First-principles data

crystal & symmetry & case & method & remark & result & lab value \\
\hline
Al2TeSe4 & I4/m & neutral Te-on-Se antisite, 28-atom cell & r2SCAN-L & - & computed largest gap near E$_F$ 1.478 eV; computed HOMO-LUMO gap 1.478 eV & - \\
YB & Cmcm & neutral Y monovacancy, 36-atom host supercell, B-rich regime & DFT-LDA & doubtful: it includes the strain energy of another functional's geometry & defect formation energy 2.37 eV & - \\
(101)-oriented MgIn$_2$Se$_4$ surface & I$\bar{4}$2m & 20.7 Å thick film & HSE12 & - & IP 6.70 eV & - \\
(001)-oriented AgAl surface & Fd$\bar{3}$m & 4.0 Å thick film & r2SCAN+D4 & - & computed electronic band gap 0.00 eV & - \\
Zr2Pt2Te2SSe5 & Pm & - & vdW-DF-cx & doubtful: it includes the strain energy of another functional's geometry & formation energy per atom -0.82 eV/atom & - \\
(100)-oriented PtAl$_3$ surface & Pnma & 10.2 Å thick film & r²SCAN & - & surface energy per unit area 1.59 J m⁻² & - \\
Sc$_3$Ga$_3$Al$_2$N$_8$ & P$\bar{4}$ & neutral Al monovacancy (site 1 of 2), calculated in a cell of 32 atoms & r²SCAN & - & total magnetic moment per cell 1 μB; maximum spin magnetic moment on a single atom 0.190 μB & - \\
Cd2Hg4Zn6Te9Se3 & Fmm2 & - & N12 & doubtful: it includes the strain energy of another functional's geometry & enthalpy of mixing ΔH$_{mix}$ from the Pmm2 end members CdHg$_2$Zn$_3$Se$_6$ and CdHg$_2$Zn$_3$Te$_6$ 3.768 meV atom⁻¹ & - \\
Co$_2$Al$_5$ & P6$_3$/mmc & Mn-on-Co substitution (6-fold site), 1 in every 8 substituted & PET-OMat-S (machine-learned potential) & - & substitution energy 1.35 eV & - \\
Cs$_4$TeSeO$_8$ & Cmmm & - & TASK & - & computed electronic band gap 1.09 eV & - \\
(100)-oriented PtNi$_6$Zn$_2$ surface & C2/m & 11.3 Å thick film & HSE & - & net spin moment 0.52 Bohr magnetons per atom & - \\
MgLaPd$_2$Ga & I$\bar{4}$m2 & - & r²SCAN & - & electronic DOS in a window of about ±0.4 eV centered on the Fermi energy 0.554 states/eV per atom & - \\
Ti$_2$NiB$_2$ & P4/mbm & Al-on-Ni substitution, 1 in every 8 substituted & r²SCAN & - & electronic DOS in a window of about ±0.4 eV centered on the Fermi energy 0.534 states/eV per atom & - \\
FeCo$_2$NiPd & P$\bar{1}$ & - & SOGGA & doubtful: it includes the strain energy of another functional's geometry & enthalpy of mixing ΔH$_{mix}$ from the C2/m end members FeCo$_2$Ni$_2$ and FeCo$_2$Pd$_2$ 9.909 meV atom⁻¹ & - \\
C40 CrSi$_2$ & P6$_2$22 & - & HSE & - & computed largest gap near E$_F$ 1.354 eV; computed HOMO-LUMO gap 1.354 eV & band gap = 0.3 eV (approximate value) \\
SiTe$_2$ & P4$_1$2$_1$2 & - & HSE & - & crystallographic density D$_x$ 4.604 g/cm^3; mean nearest-neighbour distance 2.503 Å; length of lattice vector a 6.574 Å; Si–neighbour distance averaged over the 4 closest atoms 2.526 Å & SiTe2 (phase not stated): density = 4.39 g/cm³ \\
Nb$_2$VIr$_5$ & Amm2 & - & GGA-PBEsol & - & formation energy per atom -0.55 eV/atom & - \\
CuO & P4$_2$/mmc & Pd-on-Cu substitution, 25% Pd-doped & HSE & - & electronic DOS in a window of about ±0.4 eV centered on the Fermi energy 0.389 states/eV per atom & - \\
β-Nb$_2$C & - & As-on-Nb substitution, 1 in every 18 substituted & r2SCAN+SOC & - & substitution energy 3.48 eV & - \\
ScHf3N2 & P-3m1 & - & vdW-DF2 & - & electronic DOS in a window of about ±0.4 eV centered on the Fermi energy 0.738 states/eV per atom & - \\
Y$_2$Pd$_3$ZnSi$_4$ & P$\bar{4}$m2 & Cu-on-Pd substitution (5-fold site), 1 in every 12 substituted & r²SCAN & - & length of lattice vector a 4.064 Å; lattice parameter c 10.25 Å; doped-site bond distance d$_{avg}$, averaged over the 5 nearest neighbours 2.352 Å; ΔV/V (per-atom volumes) -0.683 % & - \\
Mg$_8$NiPd$_5$Cu$_2$ & P2/m & - & GGA-PBEsol & - & computed electronic band gap 0.00 eV & - \\
Ni$_{15}$Sn$_4$Sb & P4/mmm & - & MS0 & doubtful: it includes the strain energy of another functional's geometry & formation energy per atom -0.17 eV/atom & - \\
Ta2NbWSi8 & P2/m & neutral Ta vacancy (site 1 of 2), 24-atom cell, from the pure elements & r²SCAN & - & defect formation energy 4.58 eV & - \\
(11$\bar{2}$0)-oriented CaGeO$_3$ surface & R$\bar{3}$ & 7.7 Å thick film & r²SCAN & - & IP 6.22 eV & - \\
TiCu2Al & P63/mmc & (10-10) surface, 10.6 Å film & HSE & - & electronic DOS in a window of about ±0.2 eV centered on the Fermi energy 0.366 states/eV per atom & - \\
LiAlS$_2$ & I$\bar{4}$2d & - & r²SCAN & - & electron effective mass 0.42 m_0 & - \\
PdSiS$_3$ & C2/m & Au-on-Pd substitution, 1 in every 6 substituted & GGA-PBEsol & doubtful & total magnetic moment per cell 0.000 μB; maximum spin magnetic moment on a single atom 0.000 μB & - \\
GeSeTe & P21/m & - & r2SCAN+rVV10 & - & length of lattice vector a 6.126 Å; b lattice parameter 3.897 Å; lattice parameter c 6.971 Å; crystallographic density D$_x$ 5.745 g/cm^3; mean nearest-neighbour distance 2.642 Å; lattice parameter β (conventional cell) 104.1 degrees & GeSeTe (α): density = 5.6 g/cm³ \\
TaFe & Pm$\bar{3}$m & - & DFT-LDA & - & net spin moment 0.41 Bohr magnetons per atom & - \\
Rh$_4$LiSn$_7$ & P1 & middle dopant pair & HSE & - & electronic DOS in a window of about ±0.4 eV centered on the Fermi energy 0.360 states/eV per atom & - \\
Mg$_{14}$InBi & P$\bar{6}$m2 & neutral Mg monovacancy (next to 2 In and 10 Mg), pure-element reservoirs, 48-atom supercell & PET-MAD-S 1.6 (machine-learned potential) & - & defect formation energy 0.79 eV & - \\